1. Hf7N8 in P-1, triclinic: r2SCAN meta-GGA formation enthalpy -1.91 eV per atom